half-Heusler PdSbSc in F-43m; PET-OMat-S (machine-learned potential); atomic volume: 21.6 Å³/atom
tetragonal Ge2Si in I4_1/amd, +3% equibiaxial strain in (001); LAK; E_strain: 18.54 meV/atom; mean biaxial stress (tension positive): 4.153 GPa